Computed values

According to r2SCAN+rVV10, monoclinic Ba2PtGaN in P21/m, #11 has a reflectance dip wavelength of 680 nm and a reflectance at the local minimum of the reflection spectrum of 27 %.
At the r2SCAN+rVV10 level, BaCuTe2 in I-4m2 shows a ΔH_f of -1.01 eV per atom.
At the r2SCAN meta-GGA level, HfNbAl in Imma shows a DOS at E_F of 0.89 per eV per atom.
At the r2SCAN meta-GGA level, Li3Mg2RuO6 in C2/m shows a mean net atomic charge of Li from Bader analysis of 0.90 e, a mean net atomic charge of Mg from Bader analysis of 1.75 e, a mean net atomic charge of Ru from Bader analysis of 2.06 e and a mean net atomic charge of O from Bader analysis of -1.38 e.